Computed values

1. RbPt2Ge2 [Fmmm]: PBE net moment 0.0 μB/atom